DFT results

ordered AgGaS0.5Se1.5 in P1, P1 site ordering, fraction of unlike pairs = 67% by DFT-HSE06 → computed bandgap energy 1.67 eV
Au2Ag2Sn3 in Amm2 by DFT-HSE06 (remark: doubtful: it includes the strain energy of another functional's geometry) → E_form 0.07 eV per atom